DFT results

- BiGaF8 [C2/m, no. 12]: HSE06 calculated band gap Eg 4.85 eV
- ZrTeO5 [P21/c]: r2SCAN calculated band gap Eg 3.11 eV